When Ni6PtPd3 (#8) (Cm order with 41% unlike pairs) is calculated with r2SCAN+rVV10 (remark: doubtful: it includes the strain energy of another functional's geometry), the energy relative to the Pm order with 54% unlike pairs is -15.79 meV/atom.